1. Si, pair made of a substitutional Pt atom and a substitutional S atom, charge +1, spin 1/2, about C1 symmetry, nucleus: Si with 4 Si at 2.35 to 2.36 Å, 5.94 Å from the atom with the most spin: r2SCAN on HSE06 geometries spin density integrated over the atom's Voronoi cell 0.035 electrons
2. monoclinic HfO₂, substitutional Se impurity at the O site, charge +3, spin 1/2, on the O site with 3 Hf at a mean 2.08 Å, about C1 symmetry, nucleus: Se with 2 O at 1.93 to 1.98 Å and 3 Hf at 2.55 to 2.83 Å, part of the defect and with the most spin: DD-PBE0 on HSE06 geometries (remark: this charge is never the stable one) spin density integrated over the atom's Voronoi cell 0.465 electrons
3. InP, pair made of a substitutional Mg impurity at the In site and antisite P on the In sublattice, charge 0, spin 1/2, about C1 symmetry, nucleus: In with 4 P at 2.54 to 2.61 Å, 6.43 Å from the atom with the most spin: PBEsol on HSE06 geometries spin density integrated over the atom's Voronoi cell 0.018 electrons
4. θ-Al₂O₃, pair made of a substitutional Si impurity at the Al site and a substitutional Si impurity at the Al site, charge -1, spin 1/2, on the Al site with 4 O at a mean 1.77 Å and the Al site with 6 O at a mean 1.93 Å, about Cs symmetry, nucleus: Si with 3 O at 1.67 to 1.70 Å and 1 Si at 2.23 Å, part of the defect and with the most spin: HSE (remark: this charge is never the stable one) spin density integrated over the atom's Voronoi cell 0.228 electrons, site-projected net spin of s character (PAW sphere) 0.010 electrons, p-projected spin magnetization within the atom's PAW sphere 0.040 electrons, d-orbital spin population in the atom's PAW sphere 0.031 electrons
5. monoclinic Ga₂O₃, pair made of a substitutional Li impurity at the Ga site and a Li interstitial defect, charge 0, spin 1/2, on the Ga site with 4 O at a mean 1.84 Å, about C1 symmetry, nucleus: Ga with 4 O at 1.82 to 1.87 Å, 3.26 Å from the atom with the most spin: r2SCAN on HSE06 geometries (remark: a lower, rearranged state exists) spin density integrated over the atom's Voronoi cell -0.002 electrons
6. GaP, pair made of a substitutional Te impurity at the P site and a P monovacancy, charge +1, spin 1/2, about C1 symmetry, nucleus: P with 4 Ga at 2.35 to 2.43 Å, 5.78 Å from the atom with the most spin: PBEsol on HSE06 geometries (remark: this charge is never the stable one) spin density integrated over the atom's Voronoi cell 0.028 electrons
7. Si₂N₂O (space group Cmc2₁, #36), pair made of a substitutional F impurity at the O site and antisite N on the O sublattice, charge +1, spin 1/2, about Cs symmetry, nucleus: Si with 3 N at 1.68 Å and 1 F at 1.78 Å, 3.17 Å from the atom with the most spin, mean of 2 alike: PBEsol on HSE06 geometries spin density integrated over the atom's Voronoi cell 0.002 electrons
8. zinc-blende GaAs (space group F-43m), Ir on Ga's site, charge +1, spin 1/2, about C3v symmetry, nucleus: Ga with 4 As at 2.44 to 2.48 Å, 4.08 Å from the atom with the most spin, mean of 3 alike: DD-PBE0 on HSE06 geometries (remark: sensitive to the k-mesh) spin density integrated over the atom's Voronoi cell 0.033 electrons
9. rutile SnO2 (space group P42/mnm), Ga on Sn's site next to Nb on Sn's site, charge +1, spin 1/2, about Cs symmetry, nucleus: Sn with 6 O at 2.02 to 2.21 Å, 2.21 Å from the atom with the most spin, mean of 2 alike: r2SCAN on HSE06 geometries spin density integrated over the atom's Voronoi cell -0.007 electrons
10. α-quartz SiO₂, pair made of a substitutional Hf impurity at the Si site and a substitutional Sn impurity at the Si site, charge +1, spin 1/2, about C1 symmetry, nucleus: Sn with 4 O at 1.90 to 2.01 Å, part of the defect, 2.01 Å from the atom with the most spin: HSE spin density integrated over the atom's Voronoi cell -0.008 electrons, site-projected net spin of s character (PAW sphere) -0.009 electrons, p-projected spin magnetization within the atom's PAW sphere -0.013 electrons, d-orbital spin population in the atom's PAW sphere 0.008 electrons, f-electron spin density integrated over the atomic PAW sphere 0.004 electrons
11. 4H-SiC (space group P6₃mc, #186), Ir interstitial defect, 4H polytype, charge +2, spin 1/2, about Cs symmetry, nucleus: Si with 4 C at 1.77 to 2.05 Å and 1 Ir at 2.20 Å, 2.2 Å from the atom with the most spin, mean of 2 alike: HSE (remark: this charge is never the stable one; sensitive to the k-mesh) spin density integrated over the atom's Voronoi cell 0.032 electrons, p-projected spin magnetization within the atom's PAW sphere 0.018 electrons
12. wurtzite AlN (space group P63mc), Hf on Al's site next to Hf on Al's site, charge -1, spin 1/2, about Cs symmetry, nucleus: Hf with 5 N at 2.04 to 2.93 Å, part of the defect and with the most spin, mean of 2 alike: r2SCAN on HSE06 geometries spin density integrated over the atom's Voronoi cell 0.245 electrons
13. hexagonal La₂O₃, pair made of a substitutional Zr impurity at the La site and an O monovacancy, charge +2, spin 1/2, on the O site with 4 La at a mean 2.39 Å, about C3v symmetry, nucleus: La with 6 O at 2.36 to 2.65 Å, with the most spin, mean of 3 alike: PBEsol on HSE06 geometries spin density integrated over the atom's Voronoi cell 0.183 electrons
14. bixbyite In2O3 (space group Ia-3), Ir on In's site, charge +3, spin 3/2, on the In site with 6 O at a mean 2.18 Å, about S6 symmetry, nucleus: Ir with 6 O at 1.93 Å, part of the defect and with the most spin: HSE spin density integrated over the atom's Voronoi cell 1.641 electrons, site-projected net spin of s character (PAW sphere) 0.104 electrons, p-projected spin magnetization within the atom's PAW sphere 0.010 electrons, d-orbital spin population in the atom's PAW sphere 1.661 electrons, f-electron spin density integrated over the atomic PAW sphere -0.001 electrons
15. ordered Hf₀.₅Zr₀.₅O₂ (space group Pc, #7), pair made of a substitutional Ta impurity at the Hf site and interstitial O, polar orthorhombic phase, Hf and Zr in alternate (001) planes, charge -2, spin 1/2, about C1 symmetry, nucleus: Ta with 8 O at 2.00 to 2.65 Å, part of the defect and with the most spin: r2SCAN on HSE06 geometries spin density integrated over the atom's Voronoi cell 0.647 electrons
16. monoclinic ZrO2 (space group P21/c), Cl on O's site next to Ta on Zr's site, charge -1, spin 1/2, on the O site with 3 Zr at a mean 2.09 Å, about C1 symmetry, nucleus: Zr with 6 O at 2.03 to 2.26 Å and 1 Cl at 2.60 Å, 3.64 Å from the atom with the most spin: PBEsol on HSE06 geometries (remark: this charge is never the stable one) spin density integrated over the atom's Voronoi cell 0.004 electrons
17. MgO (space group Fm-3m), F on O's site next to F on O's site, charge +1, spin 1/2, about D2h symmetry, nucleus: O with 6 Mg at 2.09 to 2.12 Å, 3.64 Å from the atom with the most spin, mean of 8 alike: r2SCAN on HSE06 geometries (remark: this charge is never the stable one) spin density integrated over the atom's Voronoi cell 0.004 electrons
18. Ge, substitutional Ag atom, at the measured lattice, charge -2, spin 1/2, about Cs symmetry, nucleus: Ge with 3 Ge at 2.41 to 2.45 Å and 1 Ag at 2.43 Å, 3.95 Å from the atom with the most spin, mean of 2 alike: r2SCAN on HSE06 geometries (remark: probably depends on the cell's size; sensitive to the k-mesh) spin density integrated over the atom's Voronoi cell 0.052 electrons
19. cubic Y₂O₃ (space group Ia3̄, #206), substitutional Zn impurity at the Y site, charge +2, spin 3/2, on the Y site with 6 O at a mean 2.28 Å, about C3 symmetry, nucleus: Y with 6 O at 2.20 to 2.39 Å, 2.39 Å from the atom with the most spin, mean of 3 alike: r2SCAN on HSE06 geometries (remark: a lower, rearranged state exists; the ground state is unsure) spin density integrated over the atom's Voronoi cell -0.007 electrons
20. HfSiO₄ (space group I4₁/amd, #141), pair made of a substitutional Ti impurity at the Hf site and a Si monovacancy, charge -3, spin 1/2, about Cs symmetry, nucleus: Ti with 6 O at 1.75 to 2.39 Å, part of the defect, 3.73 Å from the atom with the most spin: r2SCAN on HSE06 geometries spin density integrated over the atom's Voronoi cell 0.002 electrons
21. hexagonal GeO₂, pair made of a substitutional F impurity at the O site and a substitutional Y impurity at the Ge site, charge -1, spin 1/2, about C1 symmetry, nucleus: Y with 3 O at 2.06 to 2.09 Å and 1 F at 2.16 Å, part of the defect, 3.11 Å from the atom with the most spin: HSE (remark: this charge is never the stable one) spin density integrated over the atom's Voronoi cell 0.043 electrons, site-projected net spin of s character (PAW sphere) 0.004 electrons, p-projected spin magnetization within the atom's PAW sphere 0.015 electrons, d-orbital spin population in the atom's PAW sphere 0.011 electrons, f-electron spin density integrated over the atomic PAW sphere 0.004 electrons